With r2SCAN+U, we obtain for monoclinic Cs2Pu3O6 [C2/m] a per-atom electron population of the occupied O(2p) states of 4.8 and a VBM-referenced center of mass of the occupied O 2p partial DOS of -3.89 eV.
With DFT-r2SCAN, we obtain for hexagonal Sc5Sn3S [P6_3/mcm] a per-atom electron population of the occupied Sc(3d) states of 1.9, an occupied Sc 3d band centre relative to EF of -2.06 eV, a per-atom electron population of the occupied Sn(5s) states of 1.4, an occupied Sn 5s band centre relative to EF of -7.71 eV, a per-atom electron population of the occupied Sn(5p) states of 3.3 and an occupied Sn 5p band centre relative to EF of -2.39 eV.
Calculations on monoclinic copper germanium telluride (Cu2GeTe3) [Cc] with r2SCAN+rVV10 yield a per-atom electron population of the occupied Cu(3d) states of 9.8, an occupied Cu 3d band centre relative to EF of -2.79 eV, a per-atom electron population of the occupied Ge(4s) states of 1.5, an occupied Ge 4s band centre relative to EF of -9.74 eV, a per-atom electron population of the occupied Ge(4p) states of 2.4 and a per-atom electron population of the occupied Te(5s) states of 1.8.
Calculations on Ta3Nb2Au2 [P-1] with DFT-r2SCAN yield a per-atom electron population of the occupied Ta(5d) states of 4.1, an occupied Ta 5d band centre relative to EF of -2.00 eV, a per-atom electron population of the occupied Nb(4d) states of 4.3, an occupied Nb 4d band centre relative to EF of -1.93 eV, a per-atom electron population of the occupied Au(5d) states of 9.5 and an occupied Au 5d band centre relative to EF of -5.32 eV.
With r2SCAN+rVV10, we obtain for triclinic C13H17N3O4 [P-1] a per-atom electron population of the occupied C(2p) states of 2.7, a VBM-referenced center of mass of the occupied C 2p partial DOS of -5.60 eV, a per-atom electron population of the occupied H(1s) states of 0.7, a VBM-referenced center of mass of the occupied H 1s partial DOS of -5.93 eV, a per-atom electron population of the occupied O(2p) states of 4.5 and a VBM-referenced center of mass of the occupied O 2p partial DOS of -3.72 eV.
Calculations on monoclinic Cu2CdSnSe2S2 [C2] with DFT-r2SCAN yield a per-atom electron population of the occupied Sn(5p) states of 2.0, a per-atom electron population of the occupied Se(4p) states of 4.8, a VBM-referenced center of mass of the occupied Se 4p partial DOS of -3.52 eV, a per-atom electron population of the occupied S(3p) states of 4.9 and a VBM-referenced center of mass of the occupied S 3p partial DOS of -4.06 eV.
With DFT-r2SCAN, we obtain for tetragonal WMo4Cr [P4/mmm] a per-atom electron population of the occupied W(5d) states of 4.8, an occupied W 5d band centre relative to EF of -3.15 eV, a per-atom electron population of the occupied Mo(4d) states of 5.2, an occupied Mo 4d band centre relative to EF of -2.96 eV, a per-atom electron population of the occupied Cr(3d) states of 5.1 and an occupied Cr 3d band centre relative to EF of -2.25 eV.
Calculations on Sr2CrO5 [C2/m] with DFT-r2SCAN yield a per-atom electron population of the occupied Cr(3d) states of 3.9, a VBM-referenced center of mass of the occupied Cr 3d partial DOS of -5.54 eV, a per-atom electron population of the occupied O(2p) states of 4.9 and a VBM-referenced center of mass of the occupied O 2p partial DOS of -3.32 eV.
With DFT-r2SCAN, we obtain for Pt2Ga3 [P-3m1] a per-atom electron population of the occupied Pt(5d) states of 9.0, an occupied Pt 5d band centre relative to EF of -4.09 eV, a per-atom electron population of the occupied Ga(4s) states of 1.1, an occupied Ga 4s band centre relative to EF of -7.33 eV, a per-atom electron population of the occupied Ga(4p) states of 2.1 and an occupied Ga 4p band centre relative to EF of -4.47 eV.
With DFT-r2SCAN, we obtain for tetragonal BaSr4In5 [P4/mmm] a per-atom electron population of the occupied Ba(5p) states of 6.0, an occupied Ba 5p band centre relative to EF of -14.14 eV, a per-atom electron population of the occupied In(5s) states of 1.7, an occupied In 5s band centre relative to EF of -5.13 eV, a per-atom electron population of the occupied In(5p) states of 2.6 and an occupied In 5p band centre relative to EF of -1.23 eV.
Calculations on monoclinic C3H8INO2 [P2_1/c] with r2SCAN+rVV10 yield a per-atom electron population of the occupied N(2p) states of 3.9, a VBM-referenced center of mass of the occupied N 2p partial DOS of -8.08 eV, a per-atom electron population of the occupied I(5p) states of 5.7 and a VBM-referenced center of mass of the occupied I 5p partial DOS of -0.46 eV.
With DFT-r2SCAN, we obtain for cubic WCo10B3 [Fm-3m] a per-atom electron population of the occupied W(5d) states of 5.0, an occupied W 5d band centre relative to EF of -3.55 eV, a per-atom electron population of the occupied Co(3d) states of 7.8, an occupied Co 3d band centre relative to EF of -2.59 eV, a per-atom electron population of the occupied B(2p) states of 2.9 and an occupied B 2p band centre relative to EF of -4.64 eV.
Calculations on monoclinic Li2V(AsO4)(CO3) [P2_1/m] with DFT-r2SCAN yield a per-atom electron population of the occupied As(4p) states of 1.2, a VBM-referenced center of mass of the occupied As 4p partial DOS of -7.12 eV, a per-atom electron population of the occupied O(2p) states of 4.9 and a VBM-referenced center of mass of the occupied O 2p partial DOS of -4.95 eV.
Calculations on monoclinic (NH4)2Mg(SO4)2·6H2O [P2_1/c] with r2SCAN+rVV10 yield a per-atom electron population of the occupied O(2p) states of 5.0 and a VBM-referenced center of mass of the occupied O 2p partial DOS of -2.78 eV.
Calculations on cubic Fr2AgSbCl6 [Fm-3m] with r2SCAN+rVV10 yield a per-atom electron population of the occupied Ag(4d) states of 9.9, a VBM-referenced center of mass of the occupied Ag 4d partial DOS of -2.86 eV, a per-atom electron population of the occupied Sb(5s) states of 1.9, a VBM-referenced center of mass of the occupied Sb 5s partial DOS of -8.05 eV, a per-atom electron population of the occupied Sb(5p) states of 2.0 and a per-atom electron population of the occupied Cl(3p) states of 5.6.
Calculations on rhombohedral Sc4CoCu2Zn [R-3m] with DFT-r2SCAN yield a per-atom electron population of the occupied Sc(3d) states of 2.0, an occupied Sc 3d band centre relative to EF of -1.76 eV, a per-atom electron population of the occupied Co(3d) states of 7.9, an occupied Co 3d band centre relative to EF of -1.89 eV, a per-atom electron population of the occupied Cu(3d) states of 9.7 and an occupied Cu 3d band centre relative to EF of -3.31 eV.
With DFT-r2SCAN, we obtain for hexagonal Zr6PTe2 [P-62m] a per-atom electron population of the occupied Zr(4d) states of 3.3, an occupied Zr 4d band centre relative to EF of -2.03 eV, a per-atom electron population of the occupied P(3p) states of 3.6, an occupied P 3p band centre relative to EF of -4.36 eV, a per-atom electron population of the occupied Te(5s) states of 1.6 and an occupied Te 5s band centre relative to EF of -13.24 eV.
Calculations on monoclinic Ta2NbMo8 [C2/m] with DFT-r2SCAN yield a per-atom electron population of the occupied Ta(5d) states of 3.9, an occupied Ta 5d band centre relative to EF of -2.36 eV, a per-atom electron population of the occupied Nb(4d) states of 4.2, an occupied Nb 4d band centre relative to EF of -2.43 eV, a per-atom electron population of the occupied Mo(4d) states of 5.2 and an occupied Mo 4d band centre relative to EF of -2.56 eV.
Calculations on cubic ZrIrCuSn [F-43m] with DFT-r2SCAN yield a per-atom electron population of the occupied Zr(4d) states of 3.2, a VBM-referenced center of mass of the occupied Zr 4d partial DOS of -2.77 eV, a per-atom electron population of the occupied Ir(5d) states of 8.1, a VBM-referenced center of mass of the occupied Ir 5d partial DOS of -2.97 eV, a per-atom electron population of the occupied Cu(3d) states of 9.8 and a VBM-referenced center of mass of the occupied Cu 3d partial DOS of -3.21 eV.
Calculations on monoclinic Li6Tl3In [P2_1/m] with DFT-r2SCAN yield a per-atom electron population of the occupied In(5p) states of 2.5 and an occupied In 5p band centre relative to EF of -1.89 eV.
With DFT-r2SCAN, we obtain for monoclinic InB3O6 [C2] a per-atom electron population of the occupied O(2p) states of 4.9 and a VBM-referenced center of mass of the occupied O 2p partial DOS of -2.81 eV.
Calculations on cubic ReO3 [Pm-3m] with DFT-r2SCAN yield a per-atom electron population of the occupied Re(5d) states of 4.1, an occupied Re 5d band centre relative to EF of -6.06 eV, a per-atom electron population of the occupied O(2p) states of 4.8 and an occupied O 2p band centre relative to EF of -4.93 eV.
With r2SCAN+rVV10, we obtain for CsRbAgAs [P21/m] a per-atom electron population of the occupied Cs(5p) states of 6.0, a VBM-referenced center of mass of the occupied Cs 5p partial DOS of -9.65 eV, a per-atom electron population of the occupied Rb(4p) states of 6.0, a VBM-referenced center of mass of the occupied Rb 4p partial DOS of -12.13 eV, a per-atom electron population of the occupied Ag(4d) states of 9.8 and a VBM-referenced center of mass of the occupied Ag 4d partial DOS of -4.01 eV.
Calculations on triclinic C6H11Cl2N3O10 [P-1] with r2SCAN+rVV10 yield a per-atom electron population of the occupied C(2p) states of 2.7, a VBM-referenced center of mass of the occupied C 2p partial DOS of -4.80 eV, a per-atom electron population of the occupied H(1s) states of 0.5, a VBM-referenced center of mass of the occupied H 1s partial DOS of -6.45 eV, a per-atom electron population of the occupied O(2p) states of 4.7 and a VBM-referenced center of mass of the occupied O 2p partial DOS of -2.73 eV.
Calculations on monoclinic C14H4O6 [P2_1/c] with r2SCAN+rVV10 yield a per-atom electron population of the occupied C(2p) states of 2.5, a VBM-referenced center of mass of the occupied C 2p partial DOS of -5.12 eV, a per-atom electron population of the occupied H(1s) states of 0.7, a VBM-referenced center of mass of the occupied H 1s partial DOS of -5.29 eV, a per-atom electron population of the occupied O(2p) states of 4.5 and a VBM-referenced center of mass of the occupied O 2p partial DOS of -3.56 eV.
With DFT-r2SCAN, we obtain for tetragonal V6Ga2C [I4/mmm] a per-atom electron population of the occupied C(2p) states of 3.4 and an occupied C 2p band centre relative to EF of -4.31 eV.
With r2SCAN+rVV10, we obtain for orthorhombic Ca3P [Pnma] a per-atom electron population of the occupied P(3p) states of 4.9 and an occupied P 3p band centre relative to EF of -2.83 eV.
Calculations on rhombohedral terbium gallium borate (TbGa3(BO3)4) [R32] with DFT-r2SCAN yield a per-atom electron population of the occupied Tb(5d) states of 1.1, a VBM-referenced center of mass of the occupied Tb 5d partial DOS of -3.15 eV, a per-atom electron population of the occupied Ga(4s) states of 0.5, a VBM-referenced center of mass of the occupied Ga 4s partial DOS of -6.63 eV, a per-atom electron population of the occupied Ga(4p) states of 0.8 and a VBM-referenced center of mass of the occupied Ga 4p partial DOS of -4.47 eV.
With DFT-r2SCAN, we obtain for Gd2Mo3O12 [C2/c] a per-atom electron population of the occupied Gd(5d) states of 1.1, a VBM-referenced center of mass of the occupied Gd 5d partial DOS of -2.86 eV, a per-atom electron population of the occupied Gd(4f) states of 7.0, a VBM-referenced center of mass of the occupied Gd 4f partial DOS of -2.16 eV, a per-atom electron population of the occupied Mo(4d) states of 3.4 and a VBM-referenced center of mass of the occupied Mo 4d partial DOS of -3.80 eV.
With DFT-r2SCAN, we obtain for YGa5Al [P4/mmm] a per-atom electron population of the occupied Y(4d) states of 2.4, an occupied Y 4d band centre relative to EF of -3.11 eV, a per-atom electron population of the occupied Ga(4s) states of 1.2, an occupied Ga 4s band centre relative to EF of -6.00 eV, a per-atom electron population of the occupied Ga(4p) states of 1.9 and an occupied Ga 4p band centre relative to EF of -3.58 eV.
With DFT-r2SCAN, we obtain for monoclinic Zr2CO [C2/c] a per-atom electron population of the occupied Zr(4d) states of 2.7, an occupied Zr 4d band centre relative to EF of -3.96 eV, a per-atom electron population of the occupied C(2p) states of 3.3, an occupied C 2p band centre relative to EF of -3.89 eV, a per-atom electron population of the occupied O(2p) states of 4.9 and an occupied O 2p band centre relative to EF of -6.88 eV.
Calculations on C15H18BrNO4S [P21] with r2SCAN+rVV10 yield a per-atom electron population of the occupied N(2p) states of 3.3, a VBM-referenced center of mass of the occupied N 2p partial DOS of -5.17 eV, a per-atom electron population of the occupied S(3p) states of 4.0, a VBM-referenced center of mass of the occupied S 3p partial DOS of -2.24 eV, a per-atom electron population of the occupied Br(4p) states of 5.0 and a VBM-referenced center of mass of the occupied Br 4p partial DOS of -2.43 eV.